LAK on r2SCAN geometries run on amorphous InGaZnO4 of low density (5.53 g/cm³), Zn atom (bonded to 5 O; to 4 O without the defect; 3.56 Å from the defect) at an O vacancy holding two H (charge 0; as two H on metals; the missing O was bonded to 4 In; nearest metals In at 2.1 Å, In at 2.3 Å, In at 2.3 Å, In at 2.5 Å and Zn at 3.5 Å) (remark: such values missed their lab check; a learned potential made the glass; the structure isn't a minimum in HSE06) finished: zinc-67 quadrupolar coupling C_Q = -16.2 MHz
r²SCAN run on amorphous phase of In-Ga-Zn-O with 2:1:2 cation stoichiometry, Zn atom (bonded to 4 O; 2.44 Å from the defect) at interstitial H (charge -1; as H on metal; nearest metals Zn at 1.8 Å, In at 1.9 Å, Zn at 2.4 Å, In at 3.3 Å and Zn at 3.4 Å) (remark: such values missed their lab check; a learned potential made the glass; usually not the lowest form at this charge) finished: zinc-67 quadrupolar coupling C_Q = 18.7 MHz, quadrupolar asymmetry parameter η_Q = 0.77
transition-state theory on ωB97M-V//r2SCAN+rVV10 run on AlN(0001), with NH2 on three in four of the top Al atoms and NH3 on the rest, reaction N-H* + Hf(NEtMe)4 → N-Hf(NEtMe)3* + HNEtMe (Hf(NEtMe)4 = tetrakis(ethylmethylamido)hafnium), 1.00 nm² cell, gas at 10 Pa (remark: r2SCAN+rVV10 missed its lab check on sticking probabilities; crowded by its periodic images; the polar slab has an unscreened field) finished: lg(r_net / s⁻¹) per site, competing pathways excluded, T = 150 °C = -3.9, lg(r_net / s⁻¹) per site, competing pathways excluded, T = 250 °C = -4.1, lg(r_net / s⁻¹) per site, competing pathways excluded, T = 350 °C = -4.2, lg(r_net / s⁻¹) per site, competing pathways excluded, T = 450 °C = -4.3
LAK on r2SCAN geometries run on amorphous In-Ga-Zn oxide (In:Ga:Zn = 4:2:3), O atom (bonded to 1 In and 3 Zn; 3.15 Å from the defect) at interstitial H (charge +1; as a hydroxyl; nearest metals Ga at 2.3 Å, Zn at 2.4 Å, Ga at 2.8 Å, In at 3.1 Å and Zn at 3.2 Å) (remark: such values missed their lab check; a learned potential made the glass; the sign means little, as η is near 1) finished: oxygen-17 quadrupolar coupling C_Q = 1.87 MHz